crystal; case; method; EA [eV]
CuPt-ordered GaAlAs₂; (112̄0) face, 10.1 Å film; HSE06@PBE; 4.14
B1 rubidium bromide; (001) face, 17.0 Å film; HSE; 1.26